Computed values

When Sn₄CuNi₃Sr₂ (#115) is calculated with r2SCAN, the width of the photon-energy range with hyperbolic dispersion is 0.00 eV and the ⟨ε2^inter⟩ (800–2500 nm) is 30.
We ran r2SCAN on RuRh5B4 (C2/m) and found that its ruthenium 4d occupation number per atom is 7.1, its barycentre of the filled part of the Ru 4d band referenced to the Fermi energy is -3.22 eV, its rhodium 4d occupation number per atom is 8.1, its barycentre of the filled part of the Rh 4d band referenced to the Fermi energy is -3.23 eV, its boron 2p occupation number per atom is 2.3 and its barycentre of the filled part of the B 2p band referenced to the Fermi energy is -4.54 eV.
We ran r²SCAN+rVV10 on gallium(I) bromide (#12) and found that its electron effective mass m* is 0.48 m_e.
We ran r2SCAN on MgLaGe (#129) and found that its resistivity × MFP, worst axis is 52.3 ×10⁻¹⁶ Ω m² and its degree of spin polarization of the current is 47 %.
When potassium sulphide (#194) is calculated with HSE06, the calculated electronic band gap is 3.24 eV.
We ran r²SCAN+rVV10 on Y₈Te₄SeS₃ (#166) and found that its bare conduction-electron plasma energy Ep is 2.26 eV, its minimum principal-axis bare plasma energy ħω_p,min is 1.29 eV, its lowest plasmon energy is 16.69 eV, its solar absorptance αs (opaque) is 49 %, its light transmittance τv of a 10 nm layer is 43 % and its width of the photon-energy range with hyperbolic dispersion is 0.80 eV.
When Zn3In2O6 (R3m) is calculated with r2SCAN, the electron DOS mass mde is 0.20 m_e, the effective DOS Nc (T = 300 K) is 2.2e+18 per cm³, the energy difference between the first and second conduction bands is 1.60 eV, the hole eff. mass is 2.3 m_e, the m*_DOS,h is 4.2 m_e and the VB effective density of states at 300 K is 2.1e+20 per cm³.
We ran r2SCAN on MgCdS2 (I41/amd) and found that its volume is 19.1 A^3/atom.
We ran r²SCAN+rVV10 on Au₂RbCs₃As₂ (#6) and found that its convex hull distance ΔE_hull is 3 meV/atom, its cohesion energy is 2.72 eV atom⁻¹, its D_calc is 6.16 g cm⁻³ and its SOC-corrected formation energy is -0.605 eV atom⁻¹.
When AgTaSc (#129) is calculated with r2SCAN, the real dielectric function ε1(633 nm) is 2.9 and the ε2 at 633 nm is 21.
We ran r2SCAN on Sn₃Ga₄In₂ (#12) and found that its real dielectric function ε1(633 nm) is -39 and its ε2 at 633 nm is 25.
When Pt₅MgScSi₂ (#123) is calculated with r2SCAN, the lightness (L*) is 84, the CIE a* is 1, the colour coordinate b* is 10 and the CIELAB chroma is 10.
When CuPd₉V₂ (#123) is calculated with r2SCAN, the NN V–Pd separation is 2.66 Å, the NN Pd–Cu separation is 2.72 Å and the Pd–Pd nearest-neighbor distance is 2.72 Å.
When Zn₃AuNi₂ZrHf₂ (#38) is calculated with r2SCAN, the lightness (L*) is 82, the CIE a* is -2, the colour coordinate b* is 2 and the CIELAB chroma is 3.
When C16H16N2 (Cc) is calculated with HSE06, the calculated electronic band gap is 3.81 eV.
We ran r²SCAN+rVV10 shifted to the HSE06 gap on Pd₃K₂Se₄ (#70) and found that its static refractive index n(0) is 2.89, its ε∞ is 8.34, its optical constant n at 589 nm is 3.77, its optical anisotropy Δn in the long-wavelength limit is 0.278, its birefringence at 589 nm is 0.699 and its direct absorption onset at α = 1 μm⁻¹ is 1.68 eV.
We ran r²SCAN+rVV10 on NaPtBr5 (C2/c) and found that its volume is 27.7 A^3/atom.
When Mn₁₂Zn₆MgO₂₄ (#1) is calculated with HSE06, the calculated electronic band gap is 2.20 eV.
We ran r2SCAN on Zn₂PtZr (#216) and found that its spectral reflectance R(λ) at 450 nm is 48 %, its spectral reflectance R(λ) at 550 nm is 45 %, its spectral reflectance R(λ) at 633 nm is 56 % and its spectral reflectance R(λ) at 650 nm is 59 %.
When Al₆Ir₅Co (#65) is calculated with r2SCAN, the magnetization is 0.054 T and the spin polarization at EF is 43 %.
When Ga₂PdSc (#63) is calculated with r2SCAN, the shear modulus is 55.1 GPa, the tensile modulus is 143 GPa, the Poisson's ratio is 0.30, the D_calc is 7.19 g cm⁻³, the hydrostatic bulk modulus is 118 GPa and the universal anisotropy is 0.62.
We ran r2SCAN on ZnFeTa (#166) and found that its Fe spin moment magnitude (with SOC) is 2.28 μ_B.
We ran r2SCAN on AlPt₁₂Hf₃ (#123) and found that its spectral reflectance R(λ) at 450 nm is 60 %, its spectral reflectance R(λ) at 550 nm is 57 %, its spectral reflectance R(λ) at 633 nm is 60 % and its spectral reflectance R(λ) at 650 nm is 60 %.
When CrKP₂O₅S₂ (#5) is calculated with HSE06, the calculated electronic band gap is 3.82 eV.